We ran r²SCAN on TaW in C2/m and found that its ε″ (interband, 3 eV) is 18 and its ε″ (interband, 5 eV) is 17.
We ran r²SCAN on SrPt2GaGe in P4/nmm and found that its ε″ (interband, 3 eV) is 6.6 and its ε″ (interband, 5 eV) is 5.1.
When Mg₂Cu₂In in P4/mbm is calculated with r²SCAN, the ε″ (interband, 0.5 eV) is 109, the ε″ (interband, 0.75 eV) is 69, the ε″ (interband, 1 eV) is 52, the ε″ (interband, 1.25 eV) is 62, the ε″ (interband, 1.5 eV) is 42 and the ε″ (interband, 2 eV) is 16.
When TaNb₁₄Ir in Cmmm is calculated with r²SCAN, the ε″ (interband, 3 eV) is 18 and the ε″ (interband, 5 eV) is 19.